{"compound": "amorphous Si30Ge28Se37Te5", "method": "r²SCAN with HSE06's shift", "remark": "a learned potential made the glass; this method failed a lab check: Tauc gap, between like materials", "calculated Tauc gap [eV]": 1.167}
{"compound": "amorphous Hf-Al-O (cation ratio Hf:Al = 83:17)", "method": "r²SCAN with HSE06's shift", "remark": "a learned potential made the glass", "calculated Tauc gap [eV]": 5.514, "refractive index at 633 nm": 2.049}
{"compound": "amorphous aluminum lithium boron oxide (Al0.63Li0.27B0.1O1.23)", "method": "r²SCAN with HSE06's shift", "remark": "a learned potential made the glass", "calculated Tauc gap [eV]": 5.695, "refractive index at 633 nm": 1.621}
{"compound": "amorphous Ta-Ba-O (cation ratio Ta:Ba = 83:17)", "method": "r²SCAN with HSE06's shift", "remark": "a learned potential made the glass", "calculated Tauc gap [eV]": 4.856, "refractive index at 633 nm": 2.005}